HSE gives the Au–C complex (Au<sub>Si</sub>–C<sub>i</sub>) in Si (charge 0, spin 3/2, about Cs symmetry, nucleus: Si with 1 C at 1.83 Å, 3 Si at 2.32 to 2.50 Å and 1 Au at 2.48 Å, 1.83 Å from the atom with the most spin) (remark: a state with opposed spins is lower; the ground state is unsure; the isotropic part lacks core polarization) an isotropic ²⁹Si hyperfine coupling a of 14.7 MHz and an axial ²⁹Si hyperfine coupling b (A∥ = a + 2b) of -5.85 MHz.
HSE predicts that the C–H complex (C<sub>Si</sub>–H<sub>i</sub>) in β-Si<sub>3</sub>N<sub>4</sub> (charge 0, spin 1/2, about Cs symmetry, nucleus: Si with 4 N at 1.73 Å, 4.87 Å from the atom with the most spin, mean of 2 alike) (remark: this charge is never the stable one; the isotropic part lacks core polarization) has an isotropic ²⁹Si hyperfine coupling a of -3.13 MHz and an axial ²⁹Si hyperfine coupling b (A∥ = a + 2b) of -0.27 MHz.
r2SCAN on HSE06 geometries predicts that a C interstitial in zinc-blende SiC (3C polytype, charge 0, spin 1, about D2d symmetry, nucleus: Si with 4 C at 1.85 to 1.89 Å, 4.37 Å from the atom with the most spin, mean of 8 alike) (remark: the isotropic part lacks core polarization) has an isotropic ²⁹Si hyperfine coupling a of -8.55 MHz and an axial ²⁹Si hyperfine coupling b (A∥ = a + 2b) of -0.81 MHz.
PBEsol on HSE06 geometries predicts that the B–Ge complex (B<sub>Si</sub>–Ge<sub>Si</sub>) in α-quartz SiO<sub>2</sub> (P3<sub>2</sub>21, #154) (charge 0, spin 1/2, about C1 symmetry, nucleus: Si with 4 O at 1.61 to 1.62 Å, 4.35 Å from the atom with the most spin) (remark: the isotropic part lacks core polarization) has an isotropic ²⁹Si hyperfine coupling a of 1.65 MHz and an axial ²⁹Si hyperfine coupling b (A∥ = a + 2b) of -0.14 MHz.
DD-PBE0 on HSE06 geometries predicts that a Si vacancy in sinoite (Si<sub>2</sub>N<sub>2</sub>O) (charge +1, spin 1/2, about C1 symmetry, nucleus: Si with 1 O at 1.62 Å and 3 N at 1.72 to 1.73 Å, 3.42 Å from the atom with the most spin) (remark: the state is in doubt; the isotropic part lacks core polarization) has an isotropic ²⁹Si hyperfine coupling a of 6.84 MHz and an axial ²⁹Si hyperfine coupling b (A∥ = a + 2b) of -0.28 MHz.